Compound	Case	Method	Remark	Initial-state average ICOHP of the back bonds to Hf left unbroken, for surface O that gains 1 added H neighbors [eV]	Back-bond strength as mean ICOHP after modification, intact O–Hf bonds of surface O bonded to 1 added H [eV]
originally adsorbate-free amorphous HfO2 following an uptake of 10.0 HCl per nm²	1.20 nm^2 surface supercell	r2SCAN+rVV10	a rebuilt layer, which a real surface needn't reach; from a provisional projection; one patch of a glass that a learned potential made	-5.04	-3.47